Simulation summary

Crystal  Symmetry  Functional  Remark  ZrB2–NbB2 mixing energy (P6/mmm endmembers as reference) [meV/atom]
ZrNbB4  Immm  r2SCAN  doubtful: it includes the strain energy of another functional's geometry  2.270